Computed values

| crystal | case | theory | remark | initial-state contribution to the In 1s binding energy shift from the average over In atoms in the defect-free film [eV] | initial-state contribution to the In 1s binding energy shift, referenced to the same atom with no defect present [eV] |
|---|---|---|---|---|---|
| In-Ga-O in the amorphous phase (In:Ga at. ratio 2:1) | In atom (bonded to 5 O; to 6 O without the defect; 2.55 Å from the defect) at an O vacancy (charge +2; the missing O was bonded to 2 In and 1 Ga; nearest metals Ga at 2.0 Å, In at 2.3 Å, In at 2.6 Å, Ga at 2.9 Å and Ga at 3.7 Å) | r²SCAN | not checked against measurements; a learned potential made the glass; without the cell's charged background, about 0.2 eV higher per unit of positive charge; with the core hole its sign may differ | 0.14 | 0.32 |